formula; system; method; remark; result
monoclinic hafnia; Ta interstitial defect (Taᵢ), spin-polarized, total moment 0 μB at charge state +3 and 1 μB at charge state +2; r2SCAN meta-GGA; "the spin is unsure; a lower electronic state was found; such barriers missed their lab check, and real ones can be far lower"; Marcus-theory energy barrier to electron capture, initial charge +3 0.35 eV
diamond cubic silicon; substitutional Fe dopant (Fe_Si), spin-polarized, total moment 3 μB at charge state +1 and 4 μB at charge state 0; HSE06 hybrid DFT; "the spin is unsure; the carrier changes its orbital on the way; such barriers missed their lab check, and real ones can be far lower"; Eb (Marcus), hole capture, q = 0 0.00 eV